FeBi8Sb3S16Br4 (space group P-1) by r²SCAN+rVV10 → E_f -0.47 eV/atom
elemental phosphorus (space group C2/m) by r²SCAN+rVV10 → E_f 0.17 eV/atom [lab value: P (phase not stated): formation enthalpy = -4.2 kcal/mol (relative to solid P4)]
RbSbClF3 (space group Pbca) by r2SCAN → E_f -2.44 eV/atom
Au15Ag40Ni (space group P1) by r2SCAN → E_f -0.03 eV/atom
PtTi3N (space group R-3c) by r2SCAN → E_f -1.36 eV/atom
1T-palladium ditelluride, without spin polarization by r²SCAN+rVV10 → E_f -0.35 eV/atom [lab value: PdTe2 (P-3m1): formation enthalpy = -75.75 kJ/mol, or -0.2617 eV/atom (298.15 K, solution calorimetry)]
NiWP2 (space group P63/mmc) by r2SCAN → E_f -0.51 eV/atom
ThCu2Ba2Te5 (space group C2/m) by r²SCAN+rVV10 → E_f -1.32 eV/atom
Al2LaSi2 (space group P-3m1) by r2SCAN → E_f -0.46 eV/atom
TaCu3TeSe2S (space group Cm) by HSE06+D3 → E_f -0.50 eV/atom
InSc2Te4 (space group Cmcm) by r²SCAN+rVV10 → E_f -1.07 eV/atom
GaTcSc4 (space group F-43m) by r2SCAN → E_f -0.33 eV/atom
In27Bi9Te18F (space group I-4m2), without spin polarization by r²SCAN+rVV10 → E_f -0.31 eV/atom
ZrY4Si3 (space group P-31m) by PBEsol → E_f -0.77 eV/atom
Pt2Ni9Sb (space group P4/mmm) by r2SCAN → E_f -0.07 eV/atom
Sn8CoCd7Cu16Te16S16 (space group Fmm2) by r²SCAN+rVV10 → E_f -0.33 eV/atom
I3Br (space group P-1) by r²SCAN+rVV10 → E_f -0.02 eV/atom
PtZr2 (space group I4/mcm) by r2SCAN → E_f -0.82 eV/atom
Mn9Li6O20 (space group P-1) by r²SCAN+U → E_f -2.06 eV/atom
ZnPbF6 (space group R-3) by r²SCAN+rVV10 → E_f -2.32 eV/atom
dizirconium carbide (space group P-3m1) by r2SCAN → E_f -0.70 eV/atom
Na2Bi (space group Immm) by r2SCAN → E_f -0.46 eV/atom
Ga9Rh2Dy3 (space group Immm) by r2SCAN → E_f -0.76 eV/atom
potassium metaantimonate (space group R-3) by HSE06 → E_f -1.62 eV/atom